r²SCAN+rVV10 run on ordered Ga0.5Al0.5Sb in No. 115, strontium incorporated on the aluminum sublattice, an ordered alloy finished: Q_Bader(Sr), q = 0 = 1.39 e, Q_Bader(Sr), q = -1 = 1.39 e
r²SCAN+rVV10 run on rhombohedral Bi2Te3, strontium incorporated on the bismuth sublattice finished: Q_Bader(Sr), q = -1 = 1.44 e